DFT results

crystal, space group, case, experiment, theory, result
half-Heusler TiCoAs, -, +3% [001]/[110] shear strain, -, DFT (PBEsol), energy relative to the unstrained structure 4.004 meV/atom; stress in shear 3.018 GPa
VF2Cl, No. 123, +1% (110) biaxial strain, -, DFT (PBE), net spin moment 0.50 μ_B/atom
SrMg, No. 221, using the SrCd cell parameters, -, LDA (VWN), density of states N(E) averaged over approximately E_F ± 0.2 eV 0.759 states/eV per atom; ⟨v_F⟩ 4.859 10⁵ m/s
A-type lanthanum(III) oxide, -, "+3% biaxial strain in (0001), no Poisson relaxation", -, PBE+D3(BJ), min. optical phonon freq. at Γ (imag. as negative) 97.17 cm⁻¹
rocksalt barium monoselenide, -, -, electronic permittivity = 4.97 (rock-salt), DFT (PBEsol), mean high-frequency relative permittivity 5.578
B4AlSbAs4, No. 8, +3% [010]/[001] shear strain, -, HSE06@PBE, calculated E_g (direct) 1.541 eV
ordered W0.5Mo0.5N, No. 164, -1% (10-10) biaxial strain, -, DFT (PBE), calculated E_gap 0.00 eV
FePtPdNi, Pmmm, -, -, DFT (PBE), E_form -0.14 eV/atom